[HSE06] trigonal W₃NbSe₅Te₃ (#156), +3% strain along [0001], no Poisson relaxation: density of states N(E) averaged over approximately EF ± 0.4 eV = 0.207 states/eV per atom
[r2SCAN+rVV10] CaAl2Te4 (I422): average volume per atom = 31.5 Å³ per atom
[TASK] C4H4N8 (P21/c), at 2 GPa: calculated Eg^dir = 2.705 eV
[HSE06] hexagonal Al₃CuNiPdY₃ (#174): ΔHf = -0.73 eV/atom